bare Mo(110), band of the in-plane vibration of H bonded to three Mo (mixed with the up-and-down vibration of H bonded to three Mo; 4 modes per cell) at the reacting site after the step H2 → H* + H* (H2 dissociates at a bond to H), 1.1 nm² cell by rev-vdW-DF2 (remark: not checked against measurements; the product may have lower forms) → infrared intensity (per cell, field normal to the surface) 0.8 km/mol
Si(111) with each top Si singly capped by OH, 0.9 OH per nm² of which are replaced by F, A = 1.15 nm² per surface cell by r2SCAN+rVV10 → mean Bader charge before the modification (surface Si bonded to 1 F of the added atoms) 0.87 e, mean Bader charge after the modification (surface Si bonded to 1 F of the added atoms) 0.75 e, mean length of the intact back bonds to Si before the modification (surface Si bonded to 1 F of the added atoms) 2.351 Å, mean length of the intact back bonds to Si after the modification (surface Si bonded to 1 F of the added atoms) 2.347 Å
monoclinic HfO2 (P21/c), Ta on Hf's site next to interstitial H, net spin 0 μB at charge 0 and 1 μB at charge -1 by hybrid DFT (HSE06) (remark: the host also self-traps holes; such values missed their lab check) → emission width at 0 K (hole capture at charge -1) 0.52 eV
a Si vacancy near the interface of HfO2/SiO2 on Si(110), 0.8 Å into the Si from interface 1, the upper (110) face of Si against SiO2, at a site bonded to 1 O + 3 Si by DFT (r2SCAN) (remark: one site in one model; one charge is only metastable; includes a wider rearrangement of the stack; the carrier is trapped on other atoms nearby; the same calculation in HSE06 missed its lab check) → transition level above valence band of Si (0/-1) 1.01 eV, transition level above valence band of Si (-1/-2) 1.28 eV